First-principles data

Q: What does HSE06 on r²SCAN+rVV10 geometries give for a freestanding (011)-oriented Hf₀.₅Zr₀.₅O₂ thin film 8 cation layers thick, cut from the ferroelectric orthorhombic Pca2_1 phase (polar axis [001], Hf planes alternating with Zr planes, NH-for-O substitution at a coverage of 1 per 37 Å² on each surface) (remark: not checked against measurements; it may have no barrier to the lower form; sensitive to the arrangement of H; only metastable; the k-mesh can miss a band edge)?
A: The ionization potential of the positively poled surface is 5.61 eV, the IP (P⁻ surface) is 6.82 eV, the χ (P⁺ surface) is 1.47 eV, the electron affinity (negative polarization face) is 2.68 eV and the calculated band gap (counting any surface states) is 4.14 eV.